Calculated properties

formula; case; theory; remark; result
T-phase (P42/nmc) HfO2 (112) film with 8 layers of metal ions and vacuum on both sides; indices for (a, b, c) = (3.6, 3.6, 5.2) Å, 3 H2O(ads) per 36 Å² on each side; r2SCAN+rVV10; "not checked against measurements; it may have no barrier to the lower form; only metastable"; "interlayer spacing between cation layers 1 and 2 (numbered from the surface, averaged over both faces) 1.661 Å; interlayer spacing between cation layers 2 and 3 (numbered from the surface, averaged over both faces) 1.945 Å; interlayer spacing between cation layers 3 and 4 (numbered from the surface, averaged over both faces) 1.772 Å; interlayer spacing between cation layers 4 and 5 (numbered from the surface, averaged over both faces) 1.861 Å"
T-phase (P42/nmc) Hf0.5Zr0.5O2 (112) film with 8 layers of metal ions and vacuum on both sides; Miller indices referred to a 3.6 × 3.6 × 5.2 Å cell, alternating Hf and Zr planes, 1 H2O adsorbed per 37 Å² cell on each surface; r2SCAN+rVV10; "not checked against measurements; it may have no barrier to the lower form; sensitive to the arrangement of H; only metastable"; "d_1,2 (cation layers numbered from the higher-E_vac surface) 1.660 Å; d_2,3 (cation layers numbered from the higher-E_vac surface) 1.879 Å; d_3,4 (cation layers numbered from the higher-E_vac surface) 1.819 Å; d_4,5 (cation layers numbered from the higher-E_vac surface) 1.790 Å; d_5,6 (cation layers numbered from the higher-E_vac surface) 1.819 Å; d_6,7 (cation layers numbered from the higher-E_vac surface) 1.862 Å"
T-phase (P42/nmc) ZrO2 (100) film with 8 layers of metal ions and vacuum on both sides; 1 oxygen per 37 Å² of each face exchanged for 2 chlorine apiece, indices for lattice parameters 3.6, 3.6 and 5.2 Å; r2SCAN+rVV10; not checked against measurements; "interlayer spacing between cation layers 1 and 2 (numbered from the surface, averaged over both faces) 1.563 Å; interlayer spacing between cation layers 2 and 3 (numbered from the surface, averaged over both faces) 1.936 Å; interlayer spacing between cation layers 3 and 4 (numbered from the surface, averaged over both faces) 1.750 Å; interlayer spacing between cation layers 4 and 5 (numbered from the surface, averaged over both faces) 1.837 Å"